First-principles data

| compound | symmetry | system | theory | density of states at the Fermi level [states/eV per atom] |
|---|---|---|---|---|
| PbSiGeC | R3m | - | PW91 | 0.083 |
| SnPbAu4P4 | Amm2 | external pressure of 2 GPa | vdW-DF-cx | 0.345 |